{"compound": "Ge2S3Se", "space_group": "P3m1", "method": "MACE-MPA-0+D3(BJ) (machine-learned potential)", "remark": "without LO-TO splitting", "highest-frequency Γ mode without LO–TO splitting [1/cm]": 343}